- Zr3Ni4Sn3 (I-4m2, tetragonal): r2SCAN meta-GGA formation energy -0.61 eV/atom
- ZnI2 (P3m1, trigonal): r²SCAN+rVV10 formation energy -0.52 eV/atom; vs measured: ZnI2 (I41/acd): formation enthalpy -208 kJ/mol (298 K)
- Zr5Sb2 (Ibam, orthorhombic): r2SCAN meta-GGA formation energy -0.57 eV/atom
- DyCuO2 (P6_3/mmc, hexagonal): r2SCAN meta-GGA formation energy -2.61 eV/atom
- Hf2SiAs3 (P-4m2, tetragonal): r²SCAN+rVV10 formation energy -0.83 eV/atom
- CsHf2S4 (P2_1/m, monoclinic): r2SCAN meta-GGA formation energy -1.84 eV/atom
- FeNi3Si4 (R3, rhombohedral): r2SCAN meta-GGA formation energy -0.40 eV/atom
- Bi25VO40 (C2, monoclinic): r2SCAN meta-GGA formation energy -1.36 eV/atom
- Th3As5S (P2_1/c, monoclinic): r2SCAN meta-GGA formation energy -1.36 eV/atom
- Zn4B6O12S (I-43m, cubic): r2SCAN meta-GGA formation energy -2.26 eV/atom
- Ba2In2O5 (Ima2, orthorhombic): r2SCAN meta-GGA formation energy -2.32 eV/atom
- AlTa2O6 (P4_2/mnm, tetragonal): r2SCAN meta-GGA formation energy -3.07 eV/atom
- Li3Zn4In2AlS10 (P1, triclinic): r²SCAN+rVV10 formation energy -1.10 eV/atom
- ScS (R3m, rhombohedral): r2SCAN meta-GGA formation energy -2.08 eV/atom; vs measured: ScS (NaCl type, Fm-3m): formation enthalpy -413 kJ/mol (298 K)
- Cu3SiSe4 (I-42m, tetragonal): r²SCAN+rVV10 formation energy -0.35 eV/atom
- Zn2Hf4N3 (P-3m1): r2SCAN meta-GGA formation energy -1.27 eV/atom